DFT results

Crystal, System, Method, Remark, Minimum Mg-Mg interatomic distance in the cluster [Å], Minimum distance to surface Ge atoms [Å], sum of the Hirshfeld spin moments of the cluster atoms [Bohr magnetons], Adhesion energy relative to the free cluster frozen in its supported geometry (positive = bound) [eV]
Mg_3 cluster on the bare buckled-dimer Ge(100) surface in its p(2×2) cell, energetically best mounded or standing shape, r2SCAN+rVV10, "the heaped form may be barely stable, or a saddle", 3.13, 2.61, 0.7, 3.70